{"compound": "a-InGaZnO4 (low density, 4.75 g/cc)", "system": "O atom (bonded to 1 In and 2 Ga; 3.73 Å from the defect) at interstitial H (charge -1; as a hydroxyl; nearest metals Zn at 2.5 Å, In at 2.6 Å, Zn at 2.6 Å, In at 3.0 Å and Zn at 3.0 Å)", "method": "HSE06 on r2SCAN geometries", "remark": "such values missed their lab check; a learned potential made the glass; it may ionize in a larger cell; metals trap two of the electrons, and in HSE06 such forms are almost never as stable as charge +1", "¹⁷O QCC (C_Q) [MHz]": 6.18}